We ran PBEsol on RbZnInBr6 (P312) and found that its mean electron effective mass is 0.50 m_e.
We ran AM05 on Ba2ScFeO6 (Fm-3m) (remark: not the ground state) and found that its net magnetic moment is 0.30 μB/atom.
We ran PBE0-1/3 on LiTaN2 (I-42d) and found that its calculated smallest direct gap is 4.758 eV.
When BaRh2As (R-3m) is calculated with r2SCAN, the density of states within about 0.2 eV of the Fermi level is 0.385 states/eV per atom, the mean Fermi velocity is 4.518 10⁵ m/s, the Drude plasma energy (mean over directions) is 3.674 eV, the Drude plasma energy (in the basal plane) is 4.276 eV, the Drude plasma energy (along c) is 1.982 eV and the resistivity times mean free path, ρλ (mean over directions) is 21.25 10⁻¹⁶ Ω m².
We ran HSE06 on Hg3ZnSeTe3 (Pmm2) (+1.6% (001) biaxial strain) and found that its calculated smallest direct gap is 0.289 eV.
We ran PET-MAD-S 1.6 (machine-learned potential) on InGa2AlSb4 (I-4) ([110] axis strained uniaxially by +2%) (remark: without LO-TO splitting) and found that its highest zone-center phonon frequency is 295 cm-1.
We ran r2SCAN on KNaYScSe4 (P2/m) and found that its static dielectric constant is 16.7.
We ran rVV10 on In2Br5Cl (P1) and found that its volume is 30.9 Å³/atom.
We ran r2SCAN on CdHgZn2Te4 (Cm) and found that its hole mass (harmonic mean over directions) is 0.203 m_e.
We ran r2SCAN on BaCoPtP2 (I-4m2) and found that its density of states within about 0.2 eV of the Fermi level is 0.556 states/eV per atom, its spin polarisation near the Fermi level is 17.36 % and its largest spin moment on one atom is 1.397 μB.
When KNaSnPbBr6 (R3) is calculated with LAK (remark: doubtful: it includes the strain energy of another functional's geometry), the energy of mixing from KNaPb2Br6 and KNaSn2Br6 in the R3 structure is 7.339 meV/atom.
We ran HSE06+D3 on CaMgVI6 (P312) (+1% (0001) biaxial strain) and found that its strain normal to the (0001) plane is -0.702 %.
When TiRu2IrAl2 (Cmmm) is calculated with optB88-vdW (remark: without LO-TO splitting), the highest zone-center phonon frequency is 356 cm-1.
We ran HSEsol on CaYAu2Ge2 (P-3m1) and found that its density of states within about 0.2 eV of the Fermi level is 0.425 states/eV per atom, its shear modulus (Hill average) is 44.49 GPa, its Young's modulus (Hill average) is 112.2 GPa, its elastic constant C11 is 184.8 GPa, its elastic constant C12 is 68.44 GPa and its elastic constant C13 is 50.16 GPa.
When HfTiGe2C4 (P3m1) is calculated with PBEsol, the lowest optical phonon at the zone centre (negative if imaginary) is 46.05 cm⁻¹.
When CsAuO2 (C2/m) is calculated with HSE06+BSE, the binding energy of the lowest direct exciton is 1.743 eV.